Computed values

formula, symmetry, system, theory, remark, result
BN, F-43m, "slip by 1/2[1-10] on (111), in the shuffle set, under 3% tensile strain along the plane's normal, counting the work against that constant stress", LDA on r²SCAN geometries, "not checked against measurements; the crystal is soft or unstable, so it depends on the cell's height", unstable stacking fault energy γ_usf with relaxation only normal to the slip plane 6458 mJ/m²
gas-phase reaction Al(C2H5)2(dmap) → AlH(C2H5)(dmap) + C2H4, -, dmap: 1-dimethylamino-2-propoxide, ωB97M-V//PBE0-D3(BJ), this method missed its lab check on main-group barriers, "activation enthalpy ΔH‡ at 298 K, one step 203.5 kJ/mol"
a shorted capacitor of tetragonal (P4mm) PbTiO3 (001) between RuO2-ended SrRuO3(001) electrodes, -, "25 cation planes thick, ending in PbO, cubic perovskite SrRuO3 strained to fit the film, abrupt single-domain model, planes counted from the interface that the polarization points away from", r²SCAN+rVV10, not checked against measurements, mean Bader charge per cation in cation plane 1 1.46 e; mean Bader charge per cation in cation plane 2 2.30 e; mean Bader charge per cation in cation plane 3 1.43 e; mean Bader charge per cation in cation plane 4 2.30 e; mean Bader charge per cation in cation plane 5 1.43 e; mean Bader charge per cation in cation plane 6 2.30 e
"a-InGaZnO4 (low density, 5.53 g/cc)", -, "O atom (bonded to 2 In and 1 Ga at 1.85 to 2.09 Å), pristine structure from quench run 3", LAK on r²SCAN geometries, such values missed their lab check; a learned potential made the glass, ¹⁷O NMR quadrupolar coupling parameter C_Q 5.83 MHz
gaseous tBuCl⁺, -, "doublet, cation of: tert-butyl chloride", ωB97X-D3(BJ), the ion is at best metastable, Hirshfeld q_min(CH3) 0.16 e; most positive stockholder (Hirshfeld) charge on a single CH3 moiety 0.27 e; Hirshfeld charge q of the C atom without C–H bonds 0.08 e; Hirshfeld charge of the chlorine atom 0.34 e; minimum Hirshfeld spin population on a single CH3 group 0.04; maximum Hirshfeld spin population on a single CH3 group 0.27
H2O adsorbed on bare Cu(100), -, "coverage 0.99 per nm², intact", r²SCAN+rVV10, this method missed its lab check, "energy of adsorption, negative when adsorption is favorable -0.50 eV"
reaction Mo((CH3)3CN)2(CH3)Cl* → Mo((CH3)3CN)2Cl* + CH3* on Mo(110), -, -, rev-vdW-DF2, this method missed its lab check; a ligand is bound by another atom than usual; further bonds break past the saddle, barrier height from the adsorbed reactant to the transition state 0.18 eV
Ru(C2H5)Cp(CO)2 adsorbed on Ru(0001) precovered with 7.5 H per nm², -, surface cell area 1.59 nm², rev-vdW-DF2, this method missed its lab check on clean surfaces, Ead (negative = bound) -2.60 eV; ΔΔE_ads vs. clean surface (positive = weaker binding) 0.21 eV
vacancy on the Ni sublattice at the Ni/Si-terminated (110) facet of L1_2-type Ni3Si, -, "bulk-terminated, minimum-surface-energy termination", DFT-PBEsol, not checked against measurements, E_f^eff at 300 °C (relative to stoichiometric bulk) 0.50 eV
vapor-phase conversion of MoO2I2 and CH3 into MoO2I and CH3I by an abstraction mechanism, -, -, transition-state theory with Eckart tunneling on PW6B95-D3(BJ)//ωB97X-D3(BJ), "not checked against measurements; part of the path wasn't followed, so the barrier may be higher", "log10 k at 100 °C (high-pressure limit, k in cm³ molecule⁻¹ s⁻¹) -14.6; log10 k at 200 °C (high-pressure limit, k in cm³ molecule⁻¹ s⁻¹) -13.8; log10 k at 300 °C (high-pressure limit, k in cm³ molecule⁻¹ s⁻¹) -13.5; log10 k at 400 °C (high-pressure limit, k in cm³ molecule⁻¹ s⁻¹) -13.3"
HfO2, P42/nmc, arsenic on the oxygen site, DD-RSH-CAM, -, As–O nearest-neighbour bond length for charge +7 1.75 Å; displacement of As from the lattice site in charge state +7 1.67 Å; As–O nearest-neighbour bond length for charge +5 1.74 Å; displacement of As from the lattice site in charge state +5 1.60 Å; As–O nearest-neighbour bond length for charge +1 1.89 Å; displacement of As from the lattice site in charge state +1 0.44 Å
CH3N adsorbed on the nitrogen-terminated (10-11) face of epsilon-phase TaN, -, -, rev-vdW-DF2, this method missed its lab check, "formation energy referenced to gas-phase CH4, NH3 and H2 -0.79 eV"
Si, -, "gallium-vacancy complex (V(Si)–Ga(Si)), charge 0, spin 1/2, about Cs symmetry, nucleus: Si with 4 Si at 2.36 Å, 5.91 Å from the atom with the most spin, mean of 2 alike", hybrid DFT (HSE06), -, spin density integrated over the atom's Voronoi cell 0.015 electrons; s-orbital spin population in the atom's PAW sphere 0.001 electrons; p contribution to the site's PAW-sphere spin magnetisation 0.006 electrons
gaseous PdCl2(PMe3)⁺, -, cation of: dichloro(trimethylphosphine)palladium, ωB97M-V//ωB97X-D3(BJ), -, spin multiplicity of the lowest electronic state 2
the gas-phase reaction AlH3 → AlH2 + H, -, -, a collision-limit estimate on CCSD(T)//PBE0-D3(BJ) with Lindemann falloff, not checked against measurements, "lg(k_upper / s⁻¹) at 300 °C, 100 Pa of N2 -20.4"
gaseous Se(NHMe)2, -, name: bis(methylamido)selenium, binary-encounter-Bethe (BEB) theory on Hartree-Fock orbitals with an ωB97M-V threshold, not checked against measurements, Maxwellian EII rate coefficient at kT_e = 2 eV 5.7e-16 m³/s; Maxwellian EII rate coefficient at kT_e = 3 eV 3.8e-15 m³/s; Maxwellian EII rate coefficient at kT_e = 5 eV 2.1e-14 m³/s; Maxwellian EII rate coefficient at kT_e = 10 eV 1e-13 m³/s